DFT results

Q: What does r²SCAN with semicore states give for an O atom (bonded to 2 In and 1 Ga at 1.83 to 2.13 Å) in InGaZnO4 (amorphous, low density, 5.53 g/cm³) (quenched sample no. 4, free of defects) (remark: such values missed their lab check; a learned potential made the glass)?
A: The ¹⁷O QCC (C_Q) is 5.86 MHz.